First-principles data

Q: What does r²SCAN give for B incorporated on the N sublattice in antiperovskite Co3CuN (1/8 substitution)?
A: The density of states within about 0.4 eV of the Fermi level is 0.521 states/eV per atom, the spin polarisation near the Fermi level is -51.34 %, the net spin moment of the cell is 39.75 μB and the largest spin moment on one atom is 1.682 μB.

Q: What does optB88-vdW give for a neutral O vacancy (3-fold site) in LaCrP2O8 [P-3] (36-atom cell, from the pure elements) (remark: doubtful: it includes the strain energy of another functional's geometry)?
A: The formation energy is 4.23 eV.

Task: estimate the SG4 result for PtAu [No. 59].
Answer: density of states within about 0.4 eV of the Fermi level 0.979 states/eV per atom

Q: What does r²SCAN+rVV10 give for a neutral Al vacancy in SnAl2O4 [No. 40] (42-atom supercell)?
A: The net spin moment of the cell is 1 μB and the largest spin moment on one atom is 0.179 μB.

Task: estimate the BEEF-vdW result for Ru incorporated on the Cu sublattice in orthorhombic SrCuO2 (1/8 substitution) (remark: doubtful: it includes the strain energy of another functional's geometry).
Answer: substitution energy 0.78 eV

Q: What does PET-OMat-S (machine-learned potential) give for Ni incorporated on the Pd sublattice (next to 1 Te) in Pd13Te3 [No. 227] (1/26 substitution)?
A: The substitution energy is 0.49 eV.

Task: estimate the r²SCAN+D3(BJ) result for the (11-20) surface of TiWN2 [P3m1] (4.6 Å film).
Answer: surface energy 1.71 J/m2

Q: What does GGA-PBEsol give for rhombohedral perovskite KNbO3?
A: The density is 4.659 g/cm³, the mean distance to the nearest neighbour is 2.073 Å, the lattice constant a is 5.657 Å, the lattice constant c is 6.946 Å and the mean distance from K to its 6 nearest neighbours is 2.792 Å.
Measurements on KNbO3 (perovskite type) find a density of 4.62 g/cm³ (X-ray cell volume).